compound & space group & case & functional & result \\
\hline
MnCo₂Zn₃ & Cmmm & - & LDA & density of states within about 0.2 eV of the Fermi level 0.914 states/eV per atom; spin polarisation near the Fermi level -55.60 %; largest spin moment on one atom 2.969 μB \\
L12 Fe₃Al & - & - & MACE-MPA-0 (machine-learned potential) & volume 11.8 Å³ per atom \\
AuNiF₆ & P3̄ & - & PET-OMat-S (machine-learned potential) & bulk modulus 24 GPa \\
MgCd4O5 & I4/m & -2% uniaxial strain along [100] & MACE-MPA-0 (machine-learned potential) & volume 12.8 Å³ per atom \\